Compound	System	Functional	Remark	Dissolution energy relative to bulk La [eV]	Solution energy (atomic La reference) [eV]
single interstitial La atom in a-Na$_{2}$Si$_{2}$O$_{5}$	q = +3, E$_{F}$ = E$_{g}$/2 above the VBM, average of the lowest-energy sites of all cells	r2SCAN+rVV10 on r2SCAN geometries	not checked against measurements; a learned potential made the glass	-4.75	-8.96